Compound & Symmetry & Case & Functional & Remark & Mean electronic relative permittivity & Long-wavelength refractive index (mean over directions) \\
\hline
AlInN$_2$ & P-4m2 & +3% uniaxial strain along [100] & PBEsol+D4 & doubtful & 6.330 & 2.516 \\